DFT results

Formula & Symmetry & System & Method & Remark & Result \\
\hline
a-SiC:H with 42 at.% H (modeled as Si$_{40}$C$_{44}$H$_{60}$) & - & one H2 molecule, lowest-energy site in one cell, centered 2.15 Å from the nearest atom of the pristine glass, shortest H–H contact 2.08 Å & r²SCAN on r²SCAN+rVV10 geometries & not checked against measurements; the glass is a bond-switching model & dissolution energy (referenced to the free gas, negative if favorable) 0.08 eV \\
Si$_{40}$O$_{40}$N$_{18}$C$_{10}$H$_{14}$ model of amorphous SiOCN with 11 at.% hydrogen & - & one CO molecule, most stable site in a single supercell, center 2.73 Å from the nearest unperturbed host atom, shortest guest–host distance d(O–H) = 2.47 Å & PBE0-D3(BJ) on r²SCAN+rVV10 geometries & not checked against measurements; the glass is a bond-switching model; for the intact gas, which may also react with the glass & dissolution energy (referenced to the free gas, negative if favorable) -0.38 eV \\
single Mo interstitial in borosilicate glass containing four B per 15 Si atoms & - & +3 charge state, Fermi level at the middle of the gap, averaged over supercells using the most stable site in each & DD-PBE0 on r²SCAN geometries & not checked against measurements; the glass is a bond-switching model & solution energy relative to a free Mo atom 1.85 eV \\
TiN & Fm$\bar{3}$m & $\mathrm{Ru_{N}}$, rich limits from the elemental reference phases or the onset of spontaneous vacancy formation, neglecting secondary compound phases & RPBE on r²SCAN geometries & not checked against measurements & heat of solution of bulk ruthenium at the Ti-rich limit 5.28 eV; heat of solution of bulk ruthenium at the N-rich limit 7.04 eV \\
TiSi2 & Fddd & Cl trapped at a vacancy of Ti, Cl next to 4 Ti and 6 Si, one Si atom moved from its own site to a site of Ti, including the vacancy's formation, Cl taken from HCl with release of H2, removed Ti referred to the pure element & r²SCAN+rVV10 on rescaled r²SCAN geometries & not checked against measurements & heat of solution without zero-point correction 5.78 eV; energy of dissolution (r2SCAN ZPVE included) 5.77 eV \\
RuAl & Pm$\bar{3}$m & V_Al–P complex, P coordinated by 8 Ru and 6 Al, vacancy formation energy included, P referenced to P2 gas and removed Al to elemental Al & r²SCAN+rVV10 on rescaled r²SCAN geometries & not checked against measurements & heat of solution without zero-point correction -1.35 eV; energy of dissolution (r2SCAN ZPVE included) -1.33 eV \\
V$_{2}$AlC & P6$_{3}$/mmc & $\mathrm{Si_{V}}$ & DFT (r2SCAN) & not checked against measurements & dissolution energy of Si with elemental bulk Si and V as reference states 2.89 eV \\
an extra Pt atom in amorphous Ta4N5 & - & relaxed from the largest voids, mean over sites & DFT (r2SCAN) & not checked against measurements; a learned potential made the glass & solution energy with bulk platinum as the reference state 0.09 eV \\
amorphous Ta$_{50}$C$_{25}$N$_{25}$ with one added W atom & - & initially placed in the largest voids and relaxed, averaged over sites & DFT (r2SCAN) & not checked against measurements; a learned potential made the glass; the glass settled further at some sites & solution energy with bulk tungsten as the reference state 0.85 eV \\
HfC & Fm-3m & H trapped at a vacancy of Hf, H next to 5 Hf, host C displaced off the lattice sites, including the vacancy's formation, H taken from H2 gas, removed Hf referred to the pure element & DFT (r2SCAN) & not checked against measurements & heat of solution without zero-point correction 7.94 eV; ZPE-corrected solution energy 7.96 eV \\
TiTaN$_{2}$ & I4$_{1}$/amd & $\mathrm{Co_{i}}$, ordered alloy & PBEsol on r²SCAN geometries & not checked against measurements & impurity formation energy of Co with μ_Co = E$_{bulk}$(Co) 5.58 eV \\
Mo3Si & Pm-3n & H trapped at a vacancy of Si, H next to 3 Mo, including the vacancy's formation, H taken from H2 gas, removed Si referred to the pure element & PBEsol on rescaled r²SCAN geometries & not checked against measurements & heat of solution without zero-point correction 3.39 eV; energy of dissolution (r2SCAN ZPVE included) 3.43 eV \\
PtAl2 & Fm-3m & N trapped at a vacancy of Al, N next to 4 Al, one Pt atom moved from its own site to a site of Al, including the vacancy's formation, N taken from NH3 with release of H2, removed Al referred to the pure element & RPBE on rescaled r²SCAN geometries & not checked against measurements & heat of solution without zero-point correction 3.61 eV; energy of dissolution (r2SCAN ZPVE included) 3.19 eV \\
extra Na atom in amorphous SiOₓ with x = 1.5 & - & +1 charge state, Fermi level at the middle of the gap, averaged over supercells using the most stable site in each & DFT (r2SCAN) & not checked against measurements; the glass is a bond-switching model & solution energy with bulk sodium as the reference state -1.01 eV; solution energy relative to a free Na atom -2.09 eV \\
IrO$_{2}$ & P4$_{2}$/mnm & $\mathrm{Ru_{Ir}}$ & optB86b-vdW on r²SCAN geometries & not checked against measurements & dissolution energy of Ru with elemental bulk Ru and Ir as reference states -0.83 eV \\
V2N & P-31m & interstitial Al & optB86b-vdW on r²SCAN geometries & not checked against measurements & impurity formation energy of Al with μ_Al = E$_{bulk}$(Al) 5.13 eV \\